With PBE+D3(BJ), we obtain for hexagonal La2O3 in P-3m1 a calculated minimum direct band gap of 3.994 eV. Experiment gives La2O3 (C-form, Ia-3) an optical gap of 5.6 eV (film, onset of strong absorption, UV absorption edge).
With PBE, we obtain for ordered Ge0.25Si0.75 in P3m1, #156 ([0001] axis strained uniaxially by +1.6%) a calculated minimum direct band gap of 0.715 eV.
With LDA, we obtain for CdSnSTe in R3m, #160 (remark: doubtful: the gap is so narrow that the bands may be crossed or inverted) a calculated minimum direct band gap of 1.102 eV.
With HSE06@PBE, we obtain for Sn2HfS6 in P-3m1 a calculated minimum direct band gap of 2.596 eV.